DFT results

Q: What does transition-state theory on optB88-vdW//r²SCAN+rVV10 give for the reaction RuO4 → RuO3* + O* at a full inhibitor layer of butylphosphonic acid (bound by BuPO3H2 → PC4H10O3* + ½ H2; 5.7 per nm²) on bare Ru(0001) (1.57 nm² cell, gas at 10 Pa) (remark: not checked against measurements; each molecule is taken to wait as the bound ion; from a constrained structure, not a true saddle; includes a rearrangement of the surface; the adsorbed precursor is ionized, so this holds only at about one per cell; the inhibitors move aside, over an unknown barrier; the reference layer relaxed to a lower form; the top may be a constrained point on the way into the layer; with estimated vibrations)?
A: The log10 of the rate constant of the reaction from the adsorbed state in s⁻¹ (250 °C) is -15.5.

Task: estimate the rev-vdW-DF2 result for a 6-atom Sb cluster on Si(111), with one CH3 on each top Si atom (lowest form found, unreacted with the surface) (remark: the same calculation in r2SCAN+rVV10 missed its lab check).
Answer: binding energy per atom against isolated adatoms (positive if bound) 2.32 eV, energy to detach one atom as an isolated adatom 2.85 eV, binding energy per atom against free atoms (positive if bound) 2.47 eV, energy to split into adsorbed clusters of 4 and 2 atoms 1.20 eV and energy to split into adsorbed clusters of 3 and 3 atoms 2.76 eV